Simulation summary

According to DFT-LDA, cinnabar-type HgSe in P3221 has a lowest optical phonon at the zone centre (negative if imaginary) of 28.71 cm⁻¹.
At the GGA-PBEsol level, In₂CuAgS₄ in I4̄, tetragonal shows a lowest optical phonon at the zone centre (negative if imaginary) of 49.39 cm⁻¹, a mean lattice thermal conductivity at 300 K of 3.804 W/(m K), a lattice thermal conductivity along the c axis at 300 K of 3.635 W/(m K) and a mean lattice thermal conductivity at 300 K with a single isotope of each element of 3.817 W/(m K).
At the PET-OMat-S (machine-learned potential) level, MgCaSb in I4/mmm, tetragonal shows a lowest optical phonon at the zone centre (negative if imaginary) of 73.88 cm⁻¹.
At the GGA-PBEsol level, GaNiFe₂ in F4̄3m, cubic (at the lattice parameters of Fe₂NiSi) shows a lowest optical phonon at the zone centre (negative if imaginary) of 238.5 cm⁻¹.
At the LDA+SOC level, Sc₂MgGeO₆ in P3̄m1, trigonal shows a lowest optical phonon at the zone centre (negative if imaginary) of 52.93 cm⁻¹.
According to HSE06 hybrid DFT, In₂Si₂O₇ in C2/m, monoclinic (uniaxial strain ε = +2% along [001]) has a lowest optical phonon at the zone centre (negative if imaginary) of 110.5 cm⁻¹.
According to MACE-MPA-0 (machine-learned potential), MoK₂OBr₅ in I4mm, tetragonal (remark: doubtful: it relaxed to a cell whose proportions differ from the given one's by over 8%) has a lowest optical phonon at the zone centre (negative if imaginary) of -38.05 cm⁻¹.
According to GGA-PBEsol, TaLaN₂S in P4mm, tetragonal has a lowest optical phonon at the zone centre (negative if imaginary) of 119.6 cm⁻¹.